{"compound": "ordered Sc0.6In0.4N", "space_group": "Immm, #71", "method": "r²SCAN", "electron band mass [m_0]": 0.34}
{"compound": "Hf3InO", "space_group": "Cmcm, #63", "system": "ε_biax = +1.5% in the (001) plane", "method": "r²SCAN", "maximum distance from In to its first-shell neighbors [Å]": 3.313, "out-of-plane strain normal to (001) [%]": -1.513}
{"compound": "Mg2Zn4Se5Te", "space_group": "Cm, #8", "system": "+2% biaxial strain in (100), no Poisson relaxation", "method": "r²SCAN", "directionally averaged hole effective mass (harmonic mean) [m_0]": 0.384, "total energy per atom referenced to zero strain [meV/atom]": 7.515, "avg. in-plane stress (+ = tension) [GPa]": 2.449}
{"compound": "Pb7S3SeTe3", "space_group": "R3m, #160", "system": "-4.5% biaxial strain in (10-10), no Poisson relaxation", "method": "r²SCAN", "total energy per atom referenced to zero strain [meV/atom]": 50.74, "avg. in-plane stress (+ = tension) [GPa]": -6.555}